Calculated properties

| compound | system | method | remark | binding energy (positive if bound) relative to interstitial F 1.8 Å into the amorphous HfO2 (Fermi level at the CBM of monolayer WSe2) [eV] |
|---|---|---|---|---|
| a Se vacancy with added F near the interface of amorphous HfO2 on monolayer WSe2 | 1.6 Å into the monolayer WSe2 from interface 1 | r²SCAN+rVV10 | one site in one model; includes a wider rearrangement of the stack; its depth differs with its charge; not checked against measurements | 0.62 |